Relaxed structures from a DFT study of the surface groups on TiN(111), with a full layer of F in the places of the next N

They can include metastable forms, forms that only their symmetry keeps from distorting, and reference structures, such as a clean host or a free molecule. Many lattices were held, and may come from another functional. Learned potentials proposed many of the starting structures, and made any amorphous part.

A slab (12 F, 36 N, 12 O and 48 Ti atoms), relaxed in r2SCAN+rVV10 with the first 48 atoms held:
108
Lattice="10.3475 0 0 -5.1737 8.9612 0 0 0 19" pbc="T T F"
O 1.725 0 4.75
O 6.898 0 4.75
O -0.862 1.494 4.75
O 4.311 1.494 4.75
O 1.725 2.987 4.75
O 6.898 2.987 4.75
O -0.862 4.481 4.75
O 4.311 4.481 4.75
O -3.449 5.974 4.75
O 1.725 5.974 4.75
O -0.862 7.468 4.75
O 4.311 7.468 4.75
Ti 3.449 0 5.7
Ti 8.623 0 5.7
Ti 0.862 1.494 5.7
Ti 6.036 1.494 5.7
Ti -1.725 2.987 5.7
Ti 3.449 2.987 5.7
Ti 0.862 4.481 5.7
Ti 6.036 4.481 5.7
Ti -1.725 5.974 5.7
Ti 3.449 5.974 5.7
Ti -4.311 7.468 5.7
Ti 0.862 7.468 5.7
N 0 0 6.919
N 5.174 0 6.919
N 2.587 1.494 6.919
N 7.761 1.494 6.919
N 0 2.987 6.919
N 5.174 2.987 6.919
N -2.587 4.481 6.919
N 2.587 4.481 6.919
N 0 5.974 6.919
N 5.174 5.974 6.919
N -2.587 7.468 6.919
N 2.587 7.468 6.919
Ti 1.725 0 8.139
Ti 6.898 0 8.139
Ti -0.862 1.494 8.139
Ti 4.311 1.494 8.139
Ti 1.725 2.987 8.139
Ti 6.898 2.987 8.139
Ti -0.862 4.481 8.139
Ti 4.311 4.481 8.139
Ti -3.449 5.974 8.139
Ti 1.725 5.974 8.139
Ti -0.862 7.468 8.139
Ti 4.311 7.468 8.139
N 3.455 0.001 9.375
N 8.625 0.005 9.384
N 0.86 1.499 9.374
N 6.036 1.494 9.367
N -1.719 2.988 9.374
N 3.452 2.991 9.384
N 0.863 4.481 9.367
N 6.034 4.486 9.374
N -1.722 5.979 9.384
N 3.455 5.975 9.375
N -4.311 7.468 9.367
N 0.86 7.473 9.374
Ti 5.183 0.014 10.623
Ti 2.579 1.481 10.614
Ti 7.746 1.507 10.62
Ti 0.009 3.001 10.622
Ti 5.193 2.983 10.621
Ti 2.573 4.494 10.622
Ti 7.753 4.469 10.617
Ti 0.019 5.97 10.62
Ti 5.183 5.988 10.621
Ti -2.601 7.481 10.62
Ti 2.579 7.455 10.615
Ti -5.155 8.957 10.623
N 6.887 0.006 11.843
N 4.322 1.488 11.846
N 1.714 2.994 11.843
N 6.897 2.986 11.781
N -0.852 4.475 11.845
N 1.723 5.972 11.781
N 6.887 5.98 11.843
N 4.322 7.462 11.846
N -3.451 8.96 11.781
N -0.855 1.504 11.862
N 4.317 4.491 11.863
N -0.856 7.478 11.863
Ti 3.386 0.024 12.93
Ti 0.918 1.454 12.929
Ti 6.068 1.542 12.927
Ti 3.436 2.967 12.921
Ti 8.561 3.009 12.929
Ti 6.088 4.44 12.929
Ti 0.892 4.53 12.927
Ti -1.737 5.956 12.92
Ti 3.386 5.999 12.929
Ti 0.916 7.427 12.93
Ti -4.28 7.515 12.927
Ti 3.435 8.943 12.92
F 5.177 0.004 14.102
F 0.004 2.992 14.102
F 5.177 5.98 14.102
F 10.331 0.011 14.179
F 2.601 1.515 14.23
F 7.781 1.485 14.186
F 5.157 2.998 14.181
F -2.573 4.502 14.226
F 2.606 4.471 14.184
F -0.018 5.986 14.181
F -2.566 7.458 14.186
F 2.601 7.49 14.228

A slab (12 F, 36 N, 12 O and 48 Ti atoms), relaxed in rev-vdW-DF2 with the first 48 atoms held:
108
Lattice="10.3475 0 0 -5.1737 8.9612 0 0 0 19" pbc="T T F"
O 1.725 0 4.75
O 6.898 0 4.75
O -0.862 1.494 4.75
O 4.311 1.494 4.75
O 1.725 2.987 4.75
O 6.898 2.987 4.75
O -0.862 4.481 4.75
O 4.311 4.481 4.75
O -3.449 5.974 4.75
O 1.725 5.974 4.75
O -0.862 7.468 4.75
O 4.311 7.468 4.75
Ti 3.449 0 5.7
Ti 8.623 0 5.7
Ti 0.862 1.494 5.7
Ti 6.036 1.494 5.7
Ti -1.725 2.987 5.7
Ti 3.449 2.987 5.7
Ti 0.862 4.481 5.7
Ti 6.036 4.481 5.7
Ti -1.725 5.974 5.7
Ti 3.449 5.974 5.7
Ti -4.311 7.468 5.7
Ti 0.862 7.468 5.7
N 0 0 6.919
N 5.174 0 6.919
N 2.587 1.494 6.919
N 7.761 1.494 6.919
N 0 2.987 6.919
N 5.174 2.987 6.919
N -2.587 4.481 6.919
N 2.587 4.481 6.919
N 0 5.974 6.919
N 5.174 5.974 6.919
N -2.587 7.468 6.919
N 2.587 7.468 6.919
Ti 1.725 0 8.139
Ti 6.898 0 8.139
Ti -0.862 1.494 8.139
Ti 4.311 1.494 8.139
Ti 1.725 2.987 8.139
Ti 6.898 2.987 8.139
Ti -0.862 4.481 8.139
Ti 4.311 4.481 8.139
Ti -3.449 5.974 8.139
Ti 1.725 5.974 8.139
Ti -0.862 7.468 8.139
Ti 4.311 7.468 8.139
N 3.451 0.002 9.377
N 8.625 0.002 9.378
N 0.863 1.496 9.377
N 6.037 1.496 9.376
N -1.723 2.989 9.377
N 3.451 2.989 9.378
N 0.863 4.483 9.376
N 6.037 4.483 9.377
N -1.723 5.977 9.378
N 3.451 5.976 9.377
N -4.31 7.47 9.376
N 0.863 7.47 9.377
Ti 0.002 0.001 10.623
Ti 5.176 0.002 10.623
Ti 2.587 1.495 10.623
Ti 7.76 1.495 10.623
Ti 0.002 2.989 10.623
Ti 5.176 2.988 10.623
Ti -2.587 4.482 10.623
Ti 2.586 4.482 10.623
Ti 0.002 5.976 10.623
Ti 5.176 5.976 10.623
Ti -2.587 7.469 10.623
Ti 2.587 7.469 10.623
N 1.725 0.001 11.835
N 6.898 0.001 11.836
N -0.861 1.495 11.841
N 4.313 1.494 11.839
N 1.724 2.988 11.836
N 6.898 2.988 11.835
N -0.861 4.481 11.839
N 4.313 4.482 11.841
N -3.449 5.975 11.836
N 1.725 5.975 11.835
N -0.861 7.469 11.841
N 4.313 7.469 11.839
Ti 3.445 0.002 12.93
Ti 8.62 -0.001 12.93
Ti 0.868 1.493 12.93
Ti 6.04 1.495 12.93
Ti 3.446 2.986 12.93
Ti 8.619 2.989 12.93
Ti 0.866 4.482 12.93
Ti 6.041 4.481 12.93
Ti -1.727 5.973 12.93
Ti 3.445 5.976 12.93
Ti -4.308 7.469 12.93
Ti 0.867 7.468 12.93
F 0.001 0.004 14.194
F 5.175 0.004 14.192
F 2.59 1.497 14.202
F 7.764 1.497 14.199
F 0.001 2.991 14.193
F 5.175 2.991 14.194
F -2.584 4.484 14.201
F 2.59 4.484 14.199
F 0.001 5.978 14.195
F 5.175 5.978 14.193
F -2.583 7.471 14.199
F 2.59 7.471 14.201

A slab (12 F, 36 N, 12 O and 48 Ti atoms), relaxed in PBEsol with the first 48 atoms held:
108
Lattice="10.3475 0 0 -5.1737 8.9612 0 0 0 19" pbc="T T F"
O 1.725 0 4.75
O 6.898 0 4.75
O -0.862 1.494 4.75
O 4.311 1.494 4.75
O 1.725 2.987 4.75
O 6.898 2.987 4.75
O -0.862 4.481 4.75
O 4.311 4.481 4.75
O -3.449 5.974 4.75
O 1.725 5.974 4.75
O -0.862 7.468 4.75
O 4.311 7.468 4.75
Ti 3.449 0 5.7
Ti 8.623 0 5.7
Ti 0.862 1.494 5.7
Ti 6.036 1.494 5.7
Ti -1.725 2.987 5.7
Ti 3.449 2.987 5.7
Ti 0.862 4.481 5.7
Ti 6.036 4.481 5.7
Ti -1.725 5.974 5.7
Ti 3.449 5.974 5.7
Ti -4.311 7.468 5.7
Ti 0.862 7.468 5.7
N 0 0 6.919
N 5.174 0 6.919
N 2.587 1.494 6.919
N 7.761 1.494 6.919
N 0 2.987 6.919
N 5.174 2.987 6.919
N -2.587 4.481 6.919
N 2.587 4.481 6.919
N 0 5.974 6.919
N 5.174 5.974 6.919
N -2.587 7.468 6.919
N 2.587 7.468 6.919
Ti 1.725 0 8.139
Ti 6.898 0 8.139
Ti -0.862 1.494 8.139
Ti 4.311 1.494 8.139
Ti 1.725 2.987 8.139
Ti 6.898 2.987 8.139
Ti -0.862 4.481 8.139
Ti 4.311 4.481 8.139
Ti -3.449 5.974 8.139
Ti 1.725 5.974 8.139
Ti -0.862 7.468 8.139
Ti 4.311 7.468 8.139
N 3.451 0.002 9.361
N 8.624 0.002 9.362
N 0.863 1.496 9.361
N 6.037 1.496 9.36
N -1.723 2.989 9.361
N 3.451 2.989 9.362
N 0.863 4.483 9.361
N 6.037 4.483 9.361
N -1.723 5.976 9.362
N 3.451 5.976 9.361
N -4.31 7.47 9.361
N 0.863 7.47 9.361
Ti 0.002 0.001 10.597
Ti 5.176 0.002 10.597
Ti 2.587 1.494 10.596
Ti 7.76 1.495 10.596
Ti 0.002 2.989 10.597
Ti 5.176 2.988 10.597
Ti -2.587 4.481 10.597
Ti 2.586 4.482 10.597
Ti 0.002 5.975 10.596
Ti 5.176 5.976 10.596
Ti -2.588 7.469 10.597
Ti 2.587 7.468 10.597
N 1.724 0 11.798
N 6.898 0.001 11.799
N -0.861 1.494 11.803
N 4.313 1.494 11.802
N 1.724 2.988 11.799
N 6.898 2.987 11.798
N -0.861 4.481 11.802
N 4.312 4.481 11.803
N -3.45 5.975 11.799
N 1.724 5.975 11.798
N -0.861 7.468 11.803
N 4.313 7.468 11.802
Ti 3.445 0.001 12.874
Ti 0.867 1.493 12.874
Ti 6.039 1.494 12.874
Ti 3.446 2.986 12.874
Ti 8.619 2.988 12.874
Ti 0.865 4.482 12.874
Ti 6.041 4.48 12.874
Ti -1.728 5.973 12.874
Ti 3.445 5.975 12.874
Ti -4.308 7.468 12.874
Ti 0.867 7.467 12.874
Ti 3.446 8.96 12.874
F 0.001 0.004 14.126
F 5.175 0.003 14.124
F 2.59 1.497 14.133
F 7.764 1.496 14.13
F 0.001 2.99 14.124
F 5.175 2.991 14.126
F -2.584 4.484 14.133
F 2.59 4.483 14.13
F 0.001 5.978 14.126
F 5.175 5.977 14.125
F -2.584 7.47 14.13
F 2.59 7.471 14.132
